Within r²SCAN, monoclinic Sc₄YLa₃O₁₂ in Pm, no. 6 (temp. 600 K) is found to have a κ_L along a in a single 100 nm grain of 1.9 W/mK, a κ_L along b in a single 100 nm grain of 1.8 W/mK and a lattice contribution to the thermal conductivity along c within one grain of size 100 nm of 1.7 W/mK. Within r²SCAN, cubic NiMgCaH₄ in P2₁3, no. 198 (remark: signs depend on the cell's orientation) is found to have a linear electrooptic coefficient r41 (electronic only) of -1.94 pm/V.